Calculated properties

With rev-vdW-DF2, we obtain for solid Ca2(iPr-guan)4 (hypothetical P-1 molecular crystal with 2 formula units in the primitive cell, packing taken from the Sr analog) a mean Ca-N bond length of 2.509 Å, a mean Ca-C bond length of 2.998 Å, a mean bridged Ca-Ca distance of 3.376 Å, a shortest intermolecular H-H contact of 2.07 Å, a shortest intermolecular C-C contact of 3.25 Å and a shortest intermolecular C-H contact of 2.72 Å.